Calculated properties

* RuAl(110)/FE-Hf₀.₅Zr₀.₅O₂(001) (Pca2_1)/RuAl(110) junction at zero bias (short circuit), 8 cation planes thick, ordered alloy, CsCl-type RuAl strained to fit the film, abrupt single-domain model, polarization counted from cubic fluorite, with 1/2 O removed and 1/2 N added for each outermost cation at its top interface, polarized toward the top interface, at the interface that the polarization points away from: r2SCAN+rVV10 (remark: not checked against measurements) Zr(film)–Ru(electrode) contacts per unit interface area 6.3 per nm², minimum distance between Zr in the film and Ru in the electrode 2.72 Å, average contact length d_avg from zirconium in the film to ruthenium in the electrode 3.26 Å, Hf(film)–Ru(electrode) contacts per unit interface area 6.3 per nm², minimum distance between Hf in the film and Ru in the electrode 2.77 Å, average contact length d_avg from hafnium in the film to ruthenium in the electrode 3.32 Å